When NbCrN2 [P4/mmm] (+3% uniaxial strain along [100], other dimensions held) is calculated with PET-OMat-S (machine-learned potential), the strain energy Es is 9.540 meV/atom and the uniaxial normal stress (compression negative) is 9.248 GPa.
We ran DFT (PBE) on stannite-type SnZnCu2S4 (+1.6% biaxial (001) strain at constant perpendicular cell length) and found that its strain energy Es is 4.271 meV/atom and its mean in-plane stress σ∥ (positive = tensile) is 2.212 GPa.
When hcp Li (+2.4% (11-20) biaxial strain) is calculated with SevenNet-l3i5 (machine-learned potential), the strain energy Es is 0.764 meV/atom and the mean in-plane stress σ∥ (positive = tensile) is 0.376 GPa.
When Ca3BN3 [P4/mmm] (+0.75% axial strain in the [100] direction) is calculated with DFT (PBEsol), the strain energy Es is 0.346 meV/atom and the uniaxial normal stress (compression negative) is 1.160 GPa.
We ran MACE-MPA-0 (machine-learned potential) on Ti2CaBaO6 [P4mm] (ε = +2% along [110], all other strain components zero) and found that its strain energy Es is 4.630 meV/atom and its uniaxial normal stress (compression negative) is 5.671 GPa.
We ran RPBE on AgNaClBr [R3m] (+0.75% (0001) biaxial strain) and found that its strain energy Es is 0.321 meV/atom and its mean in-plane stress σ∥ (positive = tensile) is 0.224 GPa.
We ran PBE+D3(BJ) on W3NbSe6Te2 [Pm] (+1.6% axial strain in the [010] direction) and found that its strain energy Es is 2.553 meV/atom and its uniaxial normal stress (compression negative) is 2.437 GPa.
We ran PET-OMAD-S (machine-learned potential) on WMoN2 [P-6m2] (+2.4% shear strain between [1-100] and [0001]) and found that its strain energy Es is 5.392 meV/atom and its shear component of the stress tensor is 7.161 GPa.
We ran PET-MAD-S 1.6 (machine-learned potential) on Sc4InN5 [R-3m] (+0.75% biaxial strain in the (10-10) plane) and found that its strain energy Es is 1.848 meV/atom and its mean in-plane stress σ∥ (positive = tensile) is 3.318 GPa.
When 3R-AlCuO2 (-1.2% (0001) biaxial strain) is calculated with DFT (PBE), the strain energy Es is 3.408 meV/atom and the mean in-plane stress σ∥ (positive = tensile) is -4.197 GPa.
We ran PBE+D3(BJ) on Sb4SeTe5 [P1] (+2% (100) biaxial strain) (remark: doubtful: it relaxed to a cell whose proportions differ from the given one's by over 8%) and found that its strain energy Es is 5.233 meV/atom and its mean in-plane stress σ∥ (positive = tensile) is 1.324 GPa.
When rhombohedral GeTe (ε = +1.5% along [11-20], all other strain components zero) is calculated with PET-MAD-S 1.6 (machine-learned potential), the strain energy Es is 1.671 meV/atom and the uniaxial normal stress (compression negative) is 1.217 GPa.
When NbGaSr2O6 [P4/mmm] (+1.2% shear deformation between [100] and [001]) is calculated with PET-OMat-S (machine-learned potential), the strain energy Es is 0.491 meV/atom and the shear component of the stress tensor is 1.009 GPa.
When CdMgF4 [Cmmm] (-1.5% (010) biaxial strain) is calculated with DFT (PBE), the strain energy Es is 5.242 meV/atom and the mean in-plane stress σ∥ (positive = tensile) is -3.695 GPa.
We ran DFT (PBE) on AuRbC2N2 [R-3] (-1.6% (0001) biaxial strain) and found that its strain energy Es is 0.581 meV/atom and its mean in-plane stress σ∥ (positive = tensile) is -0.141 GPa.
We ran DFT (PBEsol) on ZrGeO4 [I-4m2] (+1.5% biaxial strain in the (110) plane) and found that its strain energy Es is 3.726 meV/atom and its mean in-plane stress σ∥ (positive = tensile) is 3.315 GPa.
We ran PET-OMat-S (machine-learned potential) on Al2Cu4Ni [R3m] (+1.5% (0001) biaxial strain) and found that its strain energy Es is 3.896 meV/atom and its mean in-plane stress σ∥ (positive = tensile) is 3.244 GPa.
When CuAgCl2 [P3m1] (-1.2% (0001) biaxial strain) is calculated with PET-OMat-S (machine-learned potential), the strain energy Es is 0.758 meV/atom and the mean in-plane stress σ∥ (positive = tensile) is -0.442 GPa.
We ran AM05 on TiZrO4 [Pmma] (-4.5% biaxial (001) strain at constant perpendicular cell length) and found that its strain energy Es is 81.80 meV/atom and its mean in-plane stress σ∥ (positive = tensile) is -25.29 GPa.
When SnSi5C2 [Cm] (+3% biaxial (001) strain at constant perpendicular cell length) is calculated with r2SCAN meta-GGA (remark: doubtful), the strain energy Es is 25.16 meV/atom.
We ran DFT (PBEsol) on Mg2RbAsSe [I-4m2] (-0.5% (001) biaxial strain) and found that its strain energy Es is 0.373 meV/atom and its mean in-plane stress σ∥ (positive = tensile) is -0.356 GPa.
We ran rigid-ion Morse (force field) on ZrSrO3 [Imma] (+1.2% shear deformation between [010] and [001]) and found that its strain energy Es is 0.441 meV/atom and its shear component of the stress tensor is 0.834 GPa.
We ran DFT (PBEsol) on ZnGaInO4 [R3m] (+1% (0001) biaxial strain) and found that its strain energy Es is 1.894 meV/atom and its mean in-plane stress σ∥ (positive = tensile) is 2.550 GPa.
We ran DFT (PBE) on TiZrBa2O6 [P4/mmm] (-2.25% (001) biaxial strain) and found that its strain energy Es is 16.01 meV/atom and its mean in-plane stress σ∥ (positive = tensile) is -8.272 GPa.
We ran DFT (PBEsol) on an ultrathin sheet of SnGeS2Se2 (uniaxial Δa/a0 = +2%, with a the shortest lattice vector) and found that its strain energy Es is 2.938 meV/atom and its uniaxial membrane stress (negative in compression) is 1.234 N/m.
When Cu2AsBr [P3m1] (ε = +3% along [11-20], all other strain components zero) is calculated with SevenNet-0 (machine-learned potential), the strain energy Es is 2.590 meV/atom and the uniaxial normal stress (compression negative) is 1.307 GPa.
We ran DFT (PBEsol) on Ga3InO6 [Cm] (-1% (010) biaxial strain) and found that its strain energy Es is 2.340 meV/atom and its mean in-plane stress σ∥ (positive = tensile) is -3.000 GPa.
When orthorhombic PtSi [Pnma] (+3.6% shear deformation between [100] and [001]) is calculated with PET-OMat-S (machine-learned potential), the strain energy Es is 5.883 meV/atom and the shear component of the stress tensor is 3.415 GPa.
When AuLiF6 [R-3] (+1.6% (0001) biaxial strain) is calculated with DFT (PBEsol), the strain energy Es is 0.440 meV/atom and the mean in-plane stress σ∥ (positive = tensile) is 0.332 GPa.
When GeSi5N8 [R-3m] (+1.5% (0001) biaxial strain) is calculated with PET-OMat-S+D3(BJ) (machine-learned potential), the strain energy Es is 8.769 meV/atom and the mean in-plane stress σ∥ (positive = tensile) is 10.62 GPa.
When Ni2PdCo [C2/m] (-1% axial strain in the [100] direction) is calculated with EAM (force field), the strain energy Es is 0.767 meV/atom and the uniaxial normal stress (compression negative) is -2.038 GPa.
We ran SevenNet-0 (machine-learned potential) on Ga-I (+1% biaxial (100) strain at constant perpendicular cell length) (remark: doubtful: it relaxed to a cell whose proportions differ from the given one's by over 8%) and found that its strain energy Es is 0.948 meV/atom and its mean in-plane stress σ∥ (positive = tensile) is 0.747 GPa.